DFT results

Q: What does r2SCAN meta-GGA give for Al solute at the Σ11 (113)/[1-10] symmetrical tilt grain boundary of bcc Mo (area per solute atom of 0.99 nm²) (remark: not checked against measurements)?
A: The free-surface segregation energy from a substitutional site in bulk Mo (negative if bound) (solute at its most stable site on either fracture surface) is -1.04 eV.